Simulation summary

* trigonal ordered Sr0.5Ca0.5CuAs (space group P-3m1): PBEsol calculated band gap 0.00 eV
* HfTiV2Ge2 (space group I4mm), Mg substituting for Ti, 1 in 5: r2SCAN lattice constant a 3.672 Å, lattice constant c 14.16 Å, mean distance from the doped site to its 5 nearest neighbours 2.745 Å, change in volume per atom 0.988 %